| formula | symmetry | theory | result | experiment |
|---|---|---|---|---|
| Au2GaAlO4 | P-3m1 | r2SCAN | D_calc 9.93 g/cm3; energy relative to competing phases 13 meV atom⁻¹; E_coh 4.75 eV per atom | - |
| rhombohedral terbium copper oxide TbCuO2 | R-3m | r2SCAN | D_calc 6.79 g/cm3; energy relative to competing phases 25 meV atom⁻¹ | - |
| monoclinic zirconium tungsten oxide ZrW2O8 | C2/m | r2SCAN+rVV10 | D_calc 6.20 g/cm3; energy relative to competing phases 65 meV atom⁻¹; E_coh 6.79 eV per atom | ZrW2O8 (P213): density 5.08 g/cm³ |
| rhombohedral Sr2IrGa intermetallic | R3m | r2SCAN | D_calc 5.50 g/cm3; energy relative to competing phases -38 meV atom⁻¹; E_coh 3.90 eV per atom; DOS at E_F 0.60 per eV per atom | - |
| Zn2Ni11O13 | Immm | r2SCAN+U | D_calc 6.81 g/cm3; energy relative to competing phases 18 meV atom⁻¹ | - |
| monoclinic thallium manganese fluoride TlMnF4 | C2/c | r2SCAN+U | D_calc 6.14 g/cm3; energy relative to competing phases -30 meV atom⁻¹ | - |
| Hf4Ni3Rh | Pmm2 | r2SCAN | D_calc 12.51 g/cm3; energy relative to competing phases 21 meV atom⁻¹; E_coh 6.20 eV per atom; DOS at E_F 0.65 per eV per atom | - |
| tetragonal Cd2AsI | I-42d | r2SCAN | D_calc 5.20 g/cm3; energy relative to competing phases 0 meV atom⁻¹; E_coh 1.96 eV per atom | - |
| orthorhombic cesium gold telluride CsAuTe | Pmma | rev-vdW-DF2 | D_calc 6.43 g/cm3; energy relative to competing phases -59 meV atom⁻¹ | - |
| cubic PtGaSn intermetallic | F-43m | r2SCAN | D_calc 10.62 g/cm3; energy relative to competing phases -6 meV atom⁻¹; E_coh 4.47 eV per atom; DOS at E_F 0.30 per eV per atom | - |
| hexagonal titanium gallium oxide Ti5Ga3O | P63/mcm | r2SCAN | D_calc 5.94 g/cm3; energy relative to competing phases -16 meV atom⁻¹; E_coh 4.93 eV per atom; DOS at E_F 0.52 per eV per atom | - |
| cubic tin sulfide SnS2 | Fd-3m | r2SCAN+rVV10 | D_calc 4.36 g/cm3; energy relative to competing phases -84 meV atom⁻¹; E_coh 3.73 eV per atom | SnS2 (P-3m1): cohesive energy 3.49 eV per atom (heats of formation); SnS2 (hexagonal, P-3m1): density 4.5 g/cm³ |
| MgCoF6 | R-3 | r2SCAN | D_calc 3.36 g/cm3; energy relative to competing phases 2 meV atom⁻¹; E_coh 4.03 eV per atom | - |
| monoclinic In2Cu2Se3S | C2 | r2SCAN+rVV10 | D_calc 5.56 g/cm3; energy relative to competing phases 2 meV atom⁻¹; E_coh 3.65 eV per atom | - |
| orthorhombic hafnium zirconium nitride HfZr5N3 | Cmmm | r2SCAN | D_calc 7.80 g/cm3; energy relative to competing phases 2 meV atom⁻¹; E_coh 6.84 eV per atom; DOS at E_F 0.42 per eV per atom | - |
| monoclinic Ca3Pt4Zn7 intermetallic | C2/m | r2SCAN | D_calc 8.89 g/cm3; energy relative to competing phases 26 meV atom⁻¹; E_coh 3.48 eV per atom; DOS at E_F 0.39 per eV per atom | - |
| tetragonal TiPd2 intermetallic | I4/mmm | r2SCAN | D_calc 9.47 g/cm3; energy relative to competing phases -6 meV atom⁻¹; E_coh 4.93 eV per atom; DOS at E_F 0.65 per eV per atom | - |
| ZnFeGe2O6 | C2/c | r2SCAN+U | D_calc 5.32 g/cm3; energy relative to competing phases 26 meV atom⁻¹ | - |
| CaNb2O4 | Pbcm | r2SCAN | D_calc 5.47 g/cm3; energy relative to competing phases -80 meV atom⁻¹; E_coh 6.69 eV per atom | - |
| tetragonal Ag2RbAsS4 | I-42m | r2SCAN+rVV10 | D_calc 4.40 g/cm3; energy relative to competing phases -6 meV atom⁻¹; E_coh 3.28 eV per atom | - |
| orthorhombic hafnium niobium arsenide HfNbAs | Pnma | r2SCAN | D_calc 10.70 g/cm3; energy relative to competing phases -97 meV atom⁻¹; E_coh 6.11 eV per atom; DOS at E_F 0.47 per eV per atom | - |
| tetragonal lithium chromium fluoride Li2CrF6 | P42/mnm | r2SCAN+U | D_calc 3.26 g/cm3; energy relative to competing phases -51 meV atom⁻¹ | - |
| K2NiF4-type MgRb2F4 | - | r2SCAN | D_calc 3.98 g/cm3; E_coh 4.33 eV per atom | - |
| tetragonal Cs5K4Au intermetallic | I4/m | r2SCAN | D_calc 1.79 g/cm3; energy relative to competing phases 60 meV atom⁻¹; E_coh 1.04 eV per atom; DOS at E_F 0.69 per eV per atom | - |